Computed values

According to PW6B95-D3(BJ)//ωB97X-D3(BJ), the gas-phase reaction Hf(CH3O)(MeCp)2(CH3) + cyclo[OSiH2OSiH2OSiH2] → Hf(OSiH2OSiH2OSiH2(cyclo[C(CH3)CHCHCHCH]))(CH3O)(MeCp)(CH3) (second reactant: a molecular model of a siloxane ring of three Si; surface modeled: silica) (remark: not checked against measurements) has a ΔH of reaction at 298 K of 50.3 kJ mol⁻¹.